First-principles data

monoclinic AlAuS2 in C2/c, (001) biaxial strain, ε = +0.75%; PBEsol+D3; atomic volume: 18.4 Å3/atom
tetragonal AuNiTa2 in P4mm; revTPSS; near-Fermi-level density of states (DOS, window half-width ≈ 0.2 eV): 0.641 states/eV per atom; avg. Fermi velocity vF: 2.896 10⁵ m/s